Within HSE06, SC16 GaAs (Pa-3) (+2.25% biaxial strain in the (111) plane) is found to have a computed band gap E_g of 0.0 eV. As measured, unstrained GaAs (phase not stated) has a band gap of 1.4 eV (direct, absorption edge).
potassium hexachlorotitanate(IV) (K2TiCl6) (P-3m1, trigonal) was studied in HSE06, where its computed band gap E_g equals 3.4 eV.